First-principles data

crystal; theory; remark; result
bct In(101) on top of orthorhombic CoB(110), fit 4; r2SCAN+rVV10; -; "work of separation 2.53 J/m²; shortest distance across 2.44 Å; contact potential -1.37 eV"
tetragonal TiAlN2(001) [rock salt (100)] on top of cubic CdS(100); r2SCAN+rVV10; this method failed a lab check: work of separation; work of separation 1.20 J/m²
TiO2(112) (I41/amd) on top of orthorhombic CaSnO3(010); r2SCAN+rVV10; -; "work of separation 1.91 J/m²; shortest distance across 2.00 Å; interface dipole 1.42 eV"
body-centered cubic Ta(100) on top of rhombohedral CaPtF6(11-20); r2SCAN+rVV10; this method failed a lab check: work of separation; work of separation 5.31 J/m²